Crystal	Space group	Case	Theory	Remark	Result
transition state of the gas-phase protolysis MoCp2Cl2 + HI → MoCpCl2I + CpH	-	step 2 of 2 on the singlet surface	ωB97X-D3(BJ)	-	unsigned imaginary frequency νi 37 cm⁻¹; net Hirshfeld charge on the first reactant moiety 0.58 e
theta-Al₂O₃	-	pair made of an interstitial H atom and Mg incorporated on the Al sublattice (Hᵢ–Mg(Al)), charge -1, spin 1/2, on the Al site with 6 O at a mean 1.93 Å, about C1 symmetry, nucleus: O with 3 Al at 1.78 to 1.87 Å, 2.25 Å from the atom with the most spin	HSE06	this charge is never the stable one	p contribution to the site's PAW-sphere spin magnetisation 0.030 electrons
HfO₂ (polar orthorhombic, No. 29) doped with La on 12.5% of cation sites and F on 6.25% of anion sites	-	fully relaxed, single Hf₂₈La₄O₆₀F₄ SQS	r2SCAN	-	average clamped static dielectric constant 22.8; static relative permittivity εr along the long axis a at constant strain 20.7; ε22^S (static) 23.7; static k value along the polar c axis at fixed strain 24.2
CH₃CHCH₂* ⟶ CH₂CHCH₂* + H* on a 15.3 nm⁻² Si-precovered, Si-terminated IrSi(011) surface (b < a < c)	-	supercell area of 1.57 nm²	harmonic transition-state theory on optB88-vdW//rev-vdW-DF2	the same calculation in rev-vdW-DF2 missed its lab check on clean surfaces' barriers; the surface itself rearranges; the barrier may be too high, as the path starts above the reactants' lowest state; the layer is metastable	log10(k1/s⁻¹), forward step, T = 200 °C -2.4; log10(k1/s⁻¹), forward step, T = 300 °C 0.4; log10(k1/s⁻¹), forward step, T = 400 °C 2.3
β-Ga₂O₃	-	pair made of an O vacancy and Li incorporated on the Ga sublattice (V(O)–Li(Ga)), CN(Ga site) = 4 O at 1.84 Å on average, CN(O site) = 3 Ga at 1.91 Å on average, total moment 2 μ_B in the +2 charge state and 1 μ_B in the +1 charge state	HSE06	-	mass-weighted atomic displacement between the relaxed +2 and +1 charge states 2.58 amu^½ Å; max. atomic displacement, +2/+1 0.22 Å
HfO₂	Pca2₁, orthorhombic	pair made of Zr incorporated on the Hf sublattice and Ti incorporated on the Hf sublattice (Zr(Hf)–Ti(Hf)), charge +1, spin 1/2, about C1 symmetry, nucleus: Hf with 7 O at 2.03 to 2.26 Å, 2.26 Å from the atom with the most spin	PBEsol on HSE06 geometries	a lower, rearranged state exists; the electron may be partly the host's own	Voronoi spin population of the atom -0.004 electrons
As vacancy near the interface of Al₂O₃ on As-terminated GaAs(001)	-	3.6 Å into the GaAs from interface 1, the upper As-terminated (001) face of GaAs against Al2O3, at a site bonded to 4 Ga, Fermi level at the VBM of GaAs, against grey As	HSE06	one site in one model; the defect moves or rebonds away from this site; not checked against measurements	E^f (q = 0) 3.18 eV
NH2NH adsorbed on Ru(10-15) precovered with 8.9 NH per nm²	-	1.35 nm² cell	rev-vdW-DF2	-	minimum bond length from adsorbed-species nitrogen to surface ruthenium 2.04 Å; longest N-H bond length in the adsorbate 1.03 Å; length of the N–N bond in the adsorbed state 1.42 Å